Simulation summary

According to AM05, orthorhombic VGeSn in Fdd2 has a formation energy from the elements of 0.0 eV per atom. At the PBE level, cubic Ru2FeSi in Fm-3m shows a formation energy from the elements of -0.3 eV per atom. At the LDA level, rhombohedral SrCu3AuSb2 in R3m (remark: doubtful: it includes the strain energy of another functional's geometry) shows a formation energy from the elements of -0.3 eV per atom. According to PBEsol, trigonal CrNbMo2C2 in P3m1 has a formation energy from the elements of -0.2 eV per atom. According to PBE+U, EuCuAl4 in Cmcm has a formation energy from the elements of -0.3 eV per atom. At the PBEsol level, tetragonal HfZrSi2O8 in I-4m2 shows a formation energy from the elements of -3.3 eV per atom. According to SevenNet-l3i5 (machine-learned potential), a sheet of MgHgBr4 has a formation energy from the elements of -1.0 eV per atom. According to r2SCAN+D4, monoclinic GaAlN2 in Cm (remark: doubtful: it includes the strain energy of another functional's geometry) has a formation energy from the elements of -1.2 eV per atom. At the PBEsol level, orthorhombic IrMoO5 in Amm2 shows a formation energy from the elements of -1.4 eV per atom. According to LDA, trigonal CoAuCu2Sn4 in P3m1 (remark: doubtful: it includes the strain energy of another functional's geometry) has a formation energy from the elements of -0.1 eV per atom. At the PBEsol level, trigonal In5GaPAs5 in P3m1 shows a formation energy from the elements of -0.2 eV per atom. At the PW91 level, monoclinic MoAg in P21/m (remark: doubtful: it includes the strain energy of another functional's geometry) shows a formation energy from the elements of 0.4 eV per atom.